Within r2SCAN+rVV10, Hf0.5Zr0.5O2 (polar orthorhombic Pca2₁) doped with Ho on 18.8% of the cation sublattice and charge-balanced by vacancies on 4.69% of O sites (stress-free, one Hf13Zr13Ho6O61 SQS, monodomain, 1 = long axis, 3 = polarization direction with fluorite as the nonpolar reference) (remark: the polar phase is strongly distorted; a more distorted form of the stress-free polar phase is lower; functionals disagree widely) is found to have a clamped-ion term e33^(0) of 0.41 C m⁻² and an internal-relaxation part of the piezoelectric stress coefficient e33 of -0.55 C m⁻².
Within r2SCAN+rVV10, Ca-Zr co-doped wurtzite GaN with 16.7% Ca and 16.7% Zr on the cation sites ((0001) film, -2% epitaxial strain, one Ga32Ca8Zr8N48 SQS supercell, single-domain state) is found to have a clamped-ion term e33^(0) of -0.92 C m⁻², an internal-relaxation part of the piezoelectric stress coefficient e33 of 1.84 C m⁻² and an elastic stiffness coefficient C33, clamped-ion contribution of 372 GPa.
Sc,H-codoped polar orthorhombic Hf0.5Zr0.5O2 (Pca2₁) with Sc on 6.25% of cation sites and H on 3.12% of anion sites (stress-free, one Hf15Zr15Sc2O62H2 SQS, monodomain, 1 = long axis, 3 = polarization direction with fluorite as the nonpolar reference) was studied in r2SCAN+rVV10, where its clamped-ion term e33^(0) equals 0.61 C m⁻², its internal-relaxation part of the piezoelectric stress coefficient e33 equals -1.96 C m⁻² and its elastic stiffness coefficient C33, clamped-ion contribution equals 431 GPa.